Calculated properties

At the r²SCAN level, IrPaLi₂O₆ in R3̄ shows an atomic volume of 11.5 Å³/atom.
At the r²SCAN level, PdAuBi2 in P-3m1 shows a ⟨q_Bader⟩(Pd) of -0.43 e, a ⟨q_Bader⟩(Au) of -0.51 e and a ⟨q_Bader⟩(Bi) of 0.47 e.